formula	case	functional	remark	O 1s BE shift (initial state only) vs. mean O BE of the defect-free film [eV]	initial-state chemical shift of the O 1s XPS binding energy from the same atom's defect-free value [eV]
amorphous In-Ga-Zn oxide (In:Ga:Zn = 2:1:1)	O atom (bonded to 2 In and 1 Ga; 3.85 Å from the defect) at an O vacancy (charge 0; the missing O was bonded to 1 Ga and 2 Zn; nearest metals Ga at 1.6 Å, Zn at 1.6 Å, Zn at 2.8 Å, Zn at 3.0 Å and Zn at 3.3 Å)	r2SCAN meta-GGA	not checked against measurements; a learned potential made the glass; with the core hole its sign may differ	-0.06	-0.03
amorphous InGaZnO_x (In/Ga/Zn molar ratio 4/2/3)	O atom (bonded to 1 In, 1 Ga and 1 Zn; 2.82 Å from the defect) at an O vacancy holding two H (charge +2; as one H on metal and a hydroxyl; the missing O was bonded to 1 In, 1 Ga and 2 Zn; nearest metals Ga at 1.8 Å, Zn at 2.1 Å, In at 2.5 Å, Zn at 2.9 Å and Zn at 3.5 Å)	r2SCAN meta-GGA	not checked against measurements; a learned potential made the glass; without the cell's charged background, about 0.2 eV higher per unit of positive charge; with the core hole its sign may differ	0.60	0.16